Simulation summary

Within r2SCAN, GaInAsBi (space group P3m1) is found to have a density of states within about 0.4 eV of the Fermi level of 0.080 states/eV per atom.
Within optB88-vdW, Y3Cu2PdIn3 (space group P-62m) is found to have a density of states within about 0.4 eV of the Fermi level of 0.613 states/eV per atom and a highest zone-centre vibration of the computed cell of 173.1 cm⁻¹.
AlTe (space group Fm-3m) was studied in HISS, where its density of states within about 0.4 eV of the Fermi level equals 0.336 states/eV per atom.
Within r2SCAN, CoRhFeGa (space group Pmmm) is found to have a density of states within about 0.4 eV of the Fermi level of 0.340 states/eV per atom, a spin polarisation near the Fermi level of 15.00 %, a highest zone-centre vibration of the computed cell of 297.4 cm⁻¹, a largest spin moment on one atom of 3.256 μB and an energy of mixing from Co2FeGa and Rh2FeGa in the P4/mmm structure of 12.94 meV/atom.